Simulation summary

* 4H-SiC [P6_3mc], carbon self-interstitial next to a sulfur substitutional on carbon (C_{i}–S_{C}), 4H polytype, charge +1, spin 1/2, on the hexagonal site of C, about C1 symmetry, nucleus: Si with 4 C at 1.86 to 1.89 Å, 2.25 Å from the atom with the most spin: r2SCAN on HSE06 geometries (remark: the isotropic part lacks core polarization) isotropic ²⁹Si hyperfine coupling a -26.2 MHz, axial ²⁹Si hyperfine coupling b (A∥ = a + 2b) -2.23 MHz
* diamond cubic Si [Fd-3m], vacancy of Si next to interstitial Li, charge +1, spin 1, about C3v symmetry, nucleus: Si with 3 Si at 2.35 to 2.36 Å, 3.93 Å from the atom with the most spin: HSE06 (remark: rough, as it's sensitive to the k-mesh; the isotropic part lacks core polarization) isotropic ²⁹Si hyperfine coupling a 19.8 MHz, axial ²⁹Si hyperfine coupling b (A∥ = a + 2b) 10.2 MHz